DFT results

We ran r²SCAN+DMFT at 600 K with a fixed double counting, paramagnetic on L10 NiZn and found that its DMFT-calculated electronic gap of the paramagnet is 0.0 eV, its effective mass enhancement from dynamical mean-field theory is 1.20, its Sommerfeld parameter γ per f.u. in dynamical mean-field theory (DMFT) is 1.4 mJ/(mol K²) and its largest long-lived local moment along one axis in paramagnetic DMFT is 0.00 μ_B.

When tetragonal CaIr2Ge2 (space group I4/mmm) is calculated with r²SCAN+DMFT at 600 K with a fixed double counting, paramagnetic, the DMFT-calculated electronic gap of the paramagnet is 0.0 eV, the effective mass enhancement from dynamical mean-field theory is 1.04, the Sommerfeld parameter γ per f.u. in dynamical mean-field theory (DMFT) is 2.8 mJ/(mol K²), the maximum root-mean-square z component of the instantaneous local moment in DMFT is 1.24 μ_B and the largest long-lived local moment along one axis in paramagnetic DMFT is 0.04 μ_B.